{"compound": "MgCdGe2O4", "space_group": "Pmm2", "method": "DFT-HSE06", "computed band gap [eV]": 1.0}